According to mBEEF, HgZnSn₂Bi₄ [I4̄] has an electronic DOS in a window of about ±0.2 eV centered on the Fermi energy of 0.131 states/eV per atom.

At the rVV10 level, TiPt₂Se₄Te₂ [P3̄m1] (-1% uniaxial strain along [11-20]) shows an electronic DOS in a window of about ±0.2 eV centered on the Fermi energy of 0.406 states/eV per atom, a spin polarization around the Fermi energy of 47.46 %, a maximum site-projected spin moment of 0.291 μB, an E_strained − E_unstrained of 0.657 meV/atom and a σ_uniaxial (tensile > 0) of -0.903 GPa.

According to r2SCAN, SrCuBi [I4₁md] has an electronic DOS in a window of about ±0.2 eV centered on the Fermi energy of 0.200 states/eV per atom.

At the HSE06 level, WTaNbRu₃ [P4mm] shows an electronic DOS in a window of about ±0.2 eV centered on the Fermi energy of 0.557 states/eV per atom.

According to LDA, Sc₂TiAlO [P4/mmm] has an electronic DOS in a window of about ±0.2 eV centered on the Fermi energy of 0.737 states/eV per atom.

At the LDA (VWN) level, TaMoAs₂ [Imm2] shows an electronic DOS in a window of about ±0.2 eV centered on the Fermi energy of 0.371 states/eV per atom and an average v_F of 4.542 10⁵ m/s.

According to LDA+SOC, NiCuTe [F-43m] (at 15 GPa) has an electronic DOS in a window of about ±0.2 eV centered on the Fermi energy of 0.445 states/eV per atom and an average v_F of 6.698 10⁵ m/s.

According to OFR2, SiGe₄C [P3m1] (+2.25% uniaxial strain along [1-100]) has an electronic DOS in a window of about ±0.2 eV centered on the Fermi energy of 0.078 states/eV per atom.

According to r2SCAN+SOC, BaCaAuAg [Amm2] has an electronic DOS in a window of about ±0.2 eV centered on the Fermi energy of 0.618 states/eV per atom and an average v_F of 4.434 10⁵ m/s.

According to PBEsol, WCu3 [Pmm2] has an electronic DOS in a window of about ±0.2 eV centered on the Fermi energy of 0.571 states/eV per atom, an average v_F of 3.337 10⁵ m/s, a directionally averaged bare plasma frequency of 4.605 eV and a (ρλ)_avg over directions of 12.38 10⁻¹⁶ Ω m².

According to PBEsol, Cu₂As [Fm3̄m] has an electronic DOS in a window of about ±0.2 eV centered on the Fermi energy of 0.384 states/eV per atom, an average v_F of 8.111 10⁵ m/s, a Voigt–Reuss–Hill shear modulus of 26.07 GPa, a Young's modulus (Voigt–Reuss–Hill average) of 72.70 GPa, a c11 of 136.2 GPa and a c12 of 104.0 GPa.

According to rMS-RPBEl, BaSc2Y [P4/mmm] has an electronic DOS in a window of about ±0.2 eV centered on the Fermi energy of 1.999 states/eV per atom and an average v_F of 1.835 10⁵ m/s.

According to WC, NbTiMo₂ [Imm2] has an electronic DOS in a window of about ±0.2 eV centered on the Fermi energy of 0.882 states/eV per atom and an average v_F of 4.168 10⁵ m/s.

According to PBEsol, HfNb₂Mo₃ [Cmmm] (on the lattice of TiNb2Mo3) has an electronic DOS in a window of about ±0.2 eV centered on the Fermi energy of 0.879 states/eV per atom.

At the PBEsol level, Sb₂CrO₂Te₃ [I4/mmm] (on the lattice of Sb2CrO2Se3) shows an electronic DOS in a window of about ±0.2 eV centered on the Fermi energy of 0.462 states/eV per atom, a spin polarization around the Fermi energy of 35.80 % and a maximum site-projected spin moment of 2.622 μB.

According to r2SCAN+SOC, copper gallium diselenide (CuGaSe₂) [P3m1] has an electronic DOS in a window of about ±0.2 eV centered on the Fermi energy of 0.132 states/eV per atom.

At the HSE06 level, Ta₂Nb₇ [C2/m] (+2% biaxial strain in the (100) plane) shows an electronic DOS in a window of about ±0.2 eV centered on the Fermi energy of 1.092 states/eV per atom and an avg. in-plane stress (+ = tension) of 0.570 GPa.

At the PBEsol level, MgLaAuGe₂ [I4̄m2] shows an electronic DOS in a window of about ±0.2 eV centered on the Fermi energy of 0.536 states/eV per atom, a Voigt–Reuss–Hill shear modulus of 29.61 GPa, a Young's modulus (Voigt–Reuss–Hill average) of 79.41 GPa, a c11 of 142.0 GPa, a c12 of 47.01 GPa and a c13 of 64.43 GPa.

At the WC level, Hf₂GaAl₃ [R3̄m] shows an electronic DOS in a window of about ±0.2 eV centered on the Fermi energy of 0.345 states/eV per atom.

According to HISS, AgInSn₂ [P4/mmm] (+2.25% shear strain between [100] and [001]) has an electronic DOS in a window of about ±0.2 eV centered on the Fermi energy of 0.329 states/eV per atom, an average v_F of 10.78 10⁵ m/s, an E_strained − E_unstrained of 0.355 meV/atom and a shear stress component of 0.259 GPa.

According to r2SCAN, LaRu₂Si₂B [P4/mmm] has an electronic DOS in a window of about ±0.2 eV centered on the Fermi energy of 0.400 states/eV per atom, a directionally averaged bare plasma frequency of 4.061 eV, a Drude plasma frequency for light polarized in the basal plane of 3.550 eV, a ħω_p,c of 4.925 eV, a (ρλ)_avg over directions of 16.03 10⁻¹⁶ Ω m² and a resistivity–mean free path product in the basal plane of 19.66 10⁻¹⁶ Ω m².

At the r2SCAN level, Cu₂AlBiO₆ [R3] shows an electronic DOS in a window of about ±0.2 eV centered on the Fermi energy of 0.553 states/eV per atom, a spin polarization around the Fermi energy of -97.41 % and a maximum site-projected spin moment of 0.714 μB.

According to rVV10, 3R-tantalum disulfide (+1% biaxial strain in the (0001) plane) has an electronic DOS in a window of about ±0.2 eV centered on the Fermi energy of 0.850 states/eV per atom, an average v_F of 2.373 10⁵ m/s, an E_strained − E_unstrained of 3.078 meV/atom and an avg. in-plane stress (+ = tension) of 2.403 GPa.

According to r2SCAN, Mn₂CoGe [F4̄3m] (-1% biaxial strain in the (001) plane) (remark: doubtful: the run may have ended in a false, metastable or unconverged electronic or spin state) has an electronic DOS in a window of about ±0.2 eV centered on the Fermi energy of 0.448 states/eV per atom, an average v_F of 4.293 10⁵ m/s, a spin polarization around the Fermi energy of -16.95 %, a maximum site-projected spin moment of 3.839 μB, an E_strained − E_unstrained of 0.045 meV/atom and an avg. in-plane stress (+ = tension) of 0.013 GPa.